Calculated properties

When an O atom (bonded to 2 In and 2 Ga at 1.89 to 2.39 Å) in amorphous InGaZnO4 of low density (5.53 g/cm³) (defect-free, quenched sample 5) is calculated with LAK on r²SCAN geometries (remark: such values missed their lab check; a learned potential made the glass), the quadrupole coupling C_Q of ¹⁷O is 3.07 MHz.